Calculated properties

Crystal; Symmetry; Case; measured; Functional; Remark; Result
L12 scandium trialuminide; -; -; -; r²SCAN; -; magnetization M 0.0 μ_B/atom
surface of NC–Si(O)–NH–Si–CH3 dimers strained by +1%; -; -; -; VASP (PBE, half hole); -; Si 2p XPS shift of the right-hand atom 0.73 eV
Si: the Si(001) surface with 2 P and 2 H added, structure 70c788; -; -; -; our DFT code (PBEsol); -; energy relative to the starting structure -2.68 eV
NV⁻ in 3C-SiC with cap Sn+Ge+Ge at (+1.6, +0.4, 0)% strain; -; -; -; our DFT code (PBE, 216 sites); -; "longitudinal zero-field splitting 802.3 MHz; zero-field splitting parameter E 95.4 MHz"
BAs, doped with 10^18 cm⁻³ Be and 10^16 cm⁻³ O, grown at 900 °C with anion share 1; -; -; -; VASP (PBEsol); -; "base-10 logarithm of the hole concentration per cm³ 17.86; acceptor level EA 0.0454 eV; supersaturation (μ − μ_sat) 2.34 eV"
TlBiW2O8; C2/c; -; -; r²SCAN; -; volume 14 Å³ per atom
rhombohedral NbRh5; R-3m; -; -; PBE; -; volume 15 Å³ per atom
epsilon-iron monosilicide; -; -; formation enthalpy -19.2 kcal/mol (FeSi type); r²SCAN; -; E_form -0.3 eV per atom
hexagonal BaAl2; P6/mmm; H at an interstitial site; -; r²SCAN; -; "interstitial hydrogen binding energy 0.52 eV; volume occupied by a single inserted H atom -3.3 Å3; net cell magnetic moment change ΔM for one added H atom 0.89 Bohr magnetons"
hexagonal CsLa2Au3Ge3; P-6m2; -; -; PBE; -; "mass density 8.17 g/cm3; energy relative to the most stable decomposition products 53 meV per atom; cohesive energy (E_coh) 3.92 eV per atom; total density of states (TDOS) at EF 0.78 per eV per atom"
trigonal Ag2Hg2Cd; P-3m1; -; -; r2SCAN+rVV10; -; magnetization M 0.0 μ_B/atom
triclinic NH4Ge3O4(BO4); P-1; -; -; r²SCAN; -; magnetization M 0.0 μ_B/atom
GaAs: GaAs with 1 As, 1 Zn and 1 H added, and 2 Ga removed, in charge state −2, structure dd3fdb; -; -; -; our DFT code (PBEsol); -; energy relative to the starting structure -3.01 eV
Cu/Pd(100) grown at −2% strain, 289 K and 0.001 ML s⁻¹; -; -; -; VASP (PBE); -; "terrace diffusion barrier 0.631 eV; activation energy for step descent 0.490 eV; log10 island density (cm^-2) 12.78; uncovered fraction of the seed surface after depositing 1 ML 1.10 %; atoms incorporated in the seed via site exchange 0.0 %"
1.38-micrometre layer of (GeSi)(Si) containing 2 × 10¹⁵ dopant atoms per cubic centimetre; -; -; -; band-to-band tunnelling in the simulated diode, from HSE06-matched PBE bands; an upper limit; log10 of the tunneling current at the breakdown voltage -20 A/cm²
cubic LiPaN2(3 1 1) surface; Fm-3m; another cut; -; r2SCAN+rVV10; may be polar; γ_surf 1.0 J/m^2
monoclinic Ba5Pd3H2; C2/m; -; -; r²SCAN; -; "mass density 5.39 g/cm3; cohesive energy (E_coh) 3.21 eV per atom; total density of states (TDOS) at EF 0.475 per eV per atom"
tetragonal SrIrGa; P4/nmm; -; -; r²SCAN; -; E_form -0.5 eV per atom
cubic ordered Ba0.5Ca0.5(1 0 0) surface; Pm-3m; -; -; r2SCAN+rVV10; -; γ_surf 0.5 J/m^2
orthorhombic K2Au2ZrTe4; C222; -; -; r2SCAN+rVV10; -; volume 32 Å³ per atom
rhombohedral Mg2GaSbO6; R3; -; -; r2SCAN+rVV10; -; E_form -2.4 eV per atom
NdNi2Sb2; P4/nmm; -; -; r²SCAN; -; E_form -0.7 eV per atom
tetragonal CaTiN2; P4/nmm; -; -; HSE06; -; theoretical direct band gap 1.94 eV
CaNd2Pd2; C2/m; -; -; r²SCAN; -; volume 27 Å³ per atom
TiN/HfO2 (2.1 nm)/SiO2 (0.7 nm) gate stack with 3 vacancies in the oxygen plane, 4 vacancies in the contact plane and 2 C in the second plane; -; -; -; PBE; -; ideal work of separation 9.07 J/m^2
cubic Ba2Ru(1 1 1) surface; Fm-3m; -; -; r2SCAN+rVV10; -; γ_surf 0.4 J/m^2
orthorhombic thallium metavanadate; Pbcm; -; -; r2SCAN+rVV10; -; E_form -2.1 eV per atom
BaAs4O6S; P6/mmm; -; -; optB86b-vdW; -; E_form -1.5 eV per atom
LaCu; Pnma; -; -; r²SCAN; -; "mass density 6.84 g/cm3; energy relative to the most stable decomposition products -9 meV per atom; cohesive energy (E_coh) 4.08 eV per atom; total density of states (TDOS) at EF 0.57 per eV per atom"
monoclinic Hg2Br2ClF; Cm; -; -; r2SCAN+rVV10; -; E_form -0.9 eV per atom
MgO: MgO with 1 C, 1 O and 3 H added, and 1 Mg removed, in charge state +1, structure 702e6a; -; -; -; our DFT code (PBEsol); -; energy relative to the starting structure -0.32 eV
Bi3O3SBr; Pmn21; -; -; HSE06; -; theoretical direct band gap 2.26 eV